{"formula": "0.25 ML O(hcp)/Ru(0001) in the (2×2) phase", "case": "reaction MoCl5 → MoCl4* + Cl*, 1.01 nm² cell", "xc": "r2SCAN+rVV10", "Bader net atomic charge of the reacting Ru at the saddle point [e]": 0.36, "Bader net atomic charge of the reacting Mo at the saddle point [e]": 1.77, "Bader net atomic charge of the reacting Cl at the saddle point [e]": -0.43}
{"formula": "pristine NiAl(110)", "case": "reaction Ru(dmbd)(CO)3 → Ru(dmbd)(CO)2* + CO* (Ru(dmbd)(CO)3 = tricarbonyl(2,3-dimethylbutadiene)ruthenium), 0.92 nm² cell", "xc": "r2SCAN+rVV10", "Bader net atomic charge of the reacting Ru at the saddle point [e]": 0.50, "Bader net atomic charge of the reacting C at the saddle point [e]": 0.75}
{"formula": "disordered RuO2 layer on Ru(0001), with 3.8 OH per nm² (a model of ruthenium's native oxide), carrying the product of O-H* + RuO4 → O-RuO3(OH)*", "case": "reaction RuO3(OH)* + H2 → RuHO2(OH)2*, 1.57 nm² cell", "xc": "r2SCAN+rVV10", "remark": "one patch of a glass that a learned potential made; the reference surface relaxed to a lower form; the surface rearranged as it relaxed", "Bader net atomic charge of the reacting Ru at the saddle point [e]": 1.98, "Bader net atomic charge of the reacting O at the saddle point [e]": -0.91}
{"formula": "bare Cu(111)", "case": "reaction Ru(PhEt)(Et-chd) → Ru(PhEt)* + Et-chd* (Ru(PhEt)(Et-chd) = (1-ethyl-1,4-cyclohexadiene)(ethylbenzene)ruthenium) at a full inhibitor layer of acetylacetone (enol) (bound by Hacac → C5H7O2* + ½ H2; 2.7 per nm²), 1.48 nm² cell", "xc": "r2SCAN+rVV10", "remark": "a spectator ligand has slipped on or left its metal; an unconfirmed saddle; the inhibitors move aside, over an unknown barrier", "Bader net atomic charge of the reacting Ru at the saddle point [e]": 0.32}
{"formula": "TiN(111), with a full layer of O in the places of the next N, and H on one O in three, carrying the product of O-H* + Ru(dmbd)(CO)3 → O-Ru(CO)3(dmbd·H)*", "case": "reaction Ru(CO)3(dmbd·H)* + H2 → RuH(CO)3* + dmbd·H2, 0.93 nm² cell", "xc": "r2SCAN+rVV10", "remark": "the reference surface relaxed to a lower form", "Bader net atomic charge of the reacting Ru at the saddle point [e]": 0.77, "Bader net atomic charge of the reacting C at the saddle point [e]": -0.24}